Simulation summary

crystal; space group; case; method; average DOS within approximately ±0.2 eV of the Fermi level [states/eV per atom]; avg. Fermi velocity vF [10⁵ m/s]; degree of spin polarisation around EF [%]; largest single-site spin moment (m_max) [μ_B]
cubic MnRh₂Ge; Fm3̄m; in the MnCo₂Ge lattice; AM05; 0.522; 3.665; -16.91; 3.508